Calculated properties

Within r2SCAN+rVV10, orthorhombic CuNaTe3Zr in Pnma, orthorhombic is found to have a volume of 26.9 Å³/atom.

trigonal CHfSbTi in P-3m1, trigonal was studied in DFT-r2SCAN, where its volume equals 16.1 Å³/atom.

tetragonal CoCr2Pd9 in P4/mmm, tetragonal was studied in DFT-r2SCAN, where its volume equals 14.6 Å³/atom.

Zn7In in Fm-3m was studied in DFT-r2SCAN, where its volume equals 15.8 Å³/atom.